crystal & symmetry & case & functional & remark & surface energy γ [J/m2] & observed \\
\hline
HfZr(11-20) surface & P-6m2 & 16.1 Å thin film & r2SCAN+rVV10 & doubtful: it includes the strain energy of another functional's geometry & 2.07 & - \\
CuAl2-type AgIn2(101) surface & - & 8.7 Å thin film & PET-MAD-S 1.6 (machine-learned potential) & - & 0.55 & - \\
Ta2WN3(10-10) surface & P-62m & 13.4 Å thin film & DFT-PBEsol & - & 2.75 & - \\
MgZn3O4(11-20) surface & R-3m & 7.6 Å thin film & PBE+D3 & doubtful: it includes the strain energy of another functional's geometry & 2.03 & - \\
TaNbC(11-20) surface & P3m1 & 6.2 Å thin film & PET-OMat-S (machine-learned potential) & - & 3.10 & - \\
ZrTi2N3(110) surface & I4/mmm & 6.5 Å thin film & DFT-PBE & doubtful: it includes the strain energy of another functional's geometry & 1.24 & - \\
MnZn3(0001) surface & P63/mmc & 8.7 Å thin film & DFT-PBE & - & 0.98 & - \\
α-quartz SiO2 & P3121 & (0001) surface, 9.1 Å film & PBE+D3(BJ) & doubtful: it includes the strain energy of another functional's geometry & 2.39 & SiO2 (quartz, P3121): mean surface energy 0.78 J/m² (powder) \\
MnCu & R-3m & (11-20) surface, 6.4 Å film & DFT-PBE & not the ground state & 1.55 & - \\
In3P2As(100) surface & I-4m2 & 8.4 Å thin film & PET-OMAD-S (machine-learned potential) & - & 0.63 & - \\
YPtZn(110) surface & I4mm & 5.0 Å thin film & revPBE & doubtful: it includes the strain energy of another functional's geometry & 0.90 & - \\
Mn3Ir(0001) surface & P63/mmc & 6.0 Å thin film & DFT-PBE & doubtful: it includes the strain energy of another functional's geometry & 2.78 & - \\